Crystal	Space group	System	Functional	Strain normal to the (0001) plane [%]
rhombohedral Al4C3	R-3m, No. 166	ε_biax = +3% in the (0001) plane	DFT-PBE	-0.849